Formula & Case & Method & Remark & Result \\
\hline
hydroxyl-covered (1̄11) face of monoclinic-phase HfO₂ with 2.3 singly coordinated and 2.3 bridging OH species per nm² & reaction MoO2Cl2 → MoO2Cl* + Cl* at a full inhibitor layer of butanethiol (bound by BuSH + OH* → C4H9S* + H2O; 3.8 per nm²), 1.31 nm² cell & optB88-vdW//r2SCAN+rVV10 & not checked against measurements; the top may be a constrained point on the way into the layer; the top of the way in, as none of the reaction's own was located & transition-state energy (relative to the separated reactants) -0.48 eV \\
W(110) (clean surface) & reaction Hf(NEtMe)4 → C12H31HfN4* + H* (by C-H scission; Hf(NEtMe)4 = tetrakis(ethylmethylamido)hafnium) at a full inhibitor layer of aniline (bound by aniline → C6H6N* + ½ H2; 2.7 per nm²), 1.48 nm² cell & rev-vdW-DF2//r2SCAN+rVV10 & not checked against measurements & transition-state energy (relative to the separated reactants) 0.13 eV; activation barrier (from the adsorbed state) 1.01 eV; shift of the transition-state energy by the inhibitor (inhibited less uninhibited surface, each at its best site) 2.96 eV \\
Cu(111) (clean surface) & reaction Ta(NMe2)5 → Ta(NMe2)4* + NMe2* (Ta(NMe2)5 = pentakis(dimethylamido)tantalum) at a full inhibitor layer of aniline (bound by aniline → C6H6N* + ½ H2; 5.4 per nm²), 1.48 nm² cell & optB88-vdW//r2SCAN+rVV10 & not checked against measurements; a higher saddle may lie on the way; a surface atom is drawn up, over an unknown barrier; an unconfirmed saddle & transition-state energy (relative to the separated reactants) 1.57 eV; activation barrier (from the adsorbed state) 2.43 eV; shift of the transition-state energy by the inhibitor (inhibited less uninhibited surface, each at its best site) 1.50 eV \\
clean TiN(100) surface & reaction [C2H2N3]* + Mo(CO)6 → [C2H2N3]Mo(CO)5* + CO at a full inhibitor layer of 1,2,4-triazole (bound by triazole → C2H2N3* + ½ H2; 5.6 per nm²), less one molecule per cell,, 1.78 nm² cell & rev-vdW-DF2//r2SCAN+rVV10 & not checked against measurements; from a constrained structure, not a true saddle & transition-state energy (relative to the separated reactants) 0.74 eV; activation barrier (from the adsorbed state) 1.41 eV \\
methylated a-SiO₂ representing SiOCH, with surface densities of 2.8 nm⁻² for Si-CH₃ and 1.4 nm⁻² for OH & reaction O-H* + Ru(tmm)(CO)3 → O-Ru(CO)3(tmm·H)* (Ru(tmm)(CO)3 = tricarbonyl(trimethylenemethane)ruthenium) at a full inhibitor layer of (tert-butyl)(dimethylamino)dimethylsilane (bound by SiMe2(tBu)(NMe2) + H* → SiC6H15* + C2H7N; 0.7 per nm²), 1.45 nm² cell & HSE06-D3(BJ)//r2SCAN+rVV10 & not checked against measurements; one patch of a glass that a learned potential made; the slab may have a lower form & transition-state energy (relative to the separated reactants) 1.25 eV; activation barrier (from the adsorbed state) 1.89 eV; shift of the transition-state energy by the inhibitor (inhibited less uninhibited surface, each at its best site) 0.81 eV; reaction energy (from the separated reactants to the adsorbed products) 0.30 eV \\
(0001)-oriented Ru with a (2×2) superstructure of hcp-bound O (one O per four surface Ru atoms) & reaction MoO2Cl2 → MoO2Cl* + Cl* at a full inhibitor layer of butanethiol (bound by BuSH → C4H9S* + ½ H2; 5.7 per nm²), 1.76 nm² cell & rev-vdW-DF2//r2SCAN+rVV10 & not checked against measurements; from a constrained structure, not a true saddle; the inhibitors move aside, over an unknown barrier; the top may be a constrained point on the way into the layer & transition-state energy (relative to the separated reactants) 1.42 eV \\